Calculated properties

Formula	Case	Theory	Remark	Bader charge of the attacked La [e]	Bader charge of the leaving O [e]	Bader charge of the molecule's O [e]	Bader charge of the transferred H [e]
a-La$_2$Si$_2$O$_7$	reaction La-O + CH3OH → La-OCH3 + H-O of one molecule with one La-O bond, a single representative La–O bond, 2.64 Å, whose attacked La has 8 O nearest neighbours and whose leaving O has 1 Si and 3 La at angles of 94°, 98° and 113° to it, after the reaction step	r2SCAN+rVV10	a learned potential made the glass; other bonds change too	2.23	-1.50	-1.25	0.67